Calculated properties

Calculations on Pb2Sb2Te4S in P-3m1 (temperature: 600, bands: hse06, carriers: electrons, doping: 19) with perturbation theory (r²SCAN) yield an electronic permittivity, as AMSET was given it of 25.7. Calculations on Nb5Te2 in I4/mmm with rev-vdW-DF2 yield a magnetic moment of 0.00 μB/atom. Calculations on HfZnO3 in R-3c with PBE0 yield a volume of 11.8 Å³/atom. Calculations on Sn2Ga2Se5 in Pna21 with DFT (r2SCAN) yield a bulk modulus of 24 GPa.